Computed values

When gold bismuth antimonide (Au$_2$BiSb$_2$) (space group R$\bar{3}$m) is calculated with r²SCAN+rVV10, the computed band gap is 0.0 eV.